Simulation summary

α-cristobalite SiO2(101) surface with 4.9 single silanols/nm², etch step (*O)Si(OH)3 + H2O(g) → *OH + Si(OH)4(g) (H2O breaking the last Si-O back bond, with a neighbouring group of the surface as the proton's relay; once the site has reacted with 2 H2O), A_cell = 1.63 nm² | RPBE//r2SCAN+rVV10 (remark: r2SCAN+rVV10 missed its lab check on barriers) | reaction barrier measured from the adsorbed initial state: 1.79 eV | saddle-point energy relative to the separated-reactant asymptote: 1.44 eV | reverse barrier from the adsorbed products: 1.77 eV
clean Ge(001)-2×1 terminated by a monolayer of Si, reaction GeH4(g) → GeH3* + H* (dissociative adsorption) at the two atoms of one dimer (bare Si and bare Si), in-plane supercell area 2.56 nm² | r2SCAN+rVV10 (remark: this method missed its lab check on barriers) | activation energy with respect to the adsorbed reactant: 0.31 eV | ΔETS with reactants at infinite separation as reference: -0.15 eV | activation energy of the reverse reaction: 2.27 eV | overall activation energy, largest rise from any state to a later one: 0.31 eV
H-terminated Ge(111), reaction SnCl4(g) + H* → SnCl3* + HCl(g) (exchange with a surface group; the two bonds swap partners) at a surface Ge atom, in-plane supercell area 1.25 nm² | HSE06-D3(BJ)//r2SCAN+rVV10 with a ωB97M-V cluster correction (remark: not checked against measurements; a lower path may exist) | activation energy with respect to the adsorbed reactant: 1.87 eV | ΔETS with reactants at infinite separation as reference: 1.39 eV | reverse barrier from the adsorbed products: 2.28 eV | maximum uphill energy along the full pathway through desorption, from any state to any later one: 1.87 eV
clean tungsten (110) surface, reaction C6H18NSi2* + H2O → SiMe3(NHSiMe3) + OH* at a full inhibitor layer of hexamethyldisilazane (bound by SiMe3(NHSiMe3) → Si2C6H18N* + ½ H2; 2.0 per nm²), in-plane cell area 1.48 nm² | r2SCAN+rVV10 (remark: this method missed its lab check on layers' densities and losses; a higher saddle may lie on the way; includes a rearrangement of the surface; some of the layer's molecules broke further as it was packed) | energy barrier with respect to the adsorbed state: 1.02 eV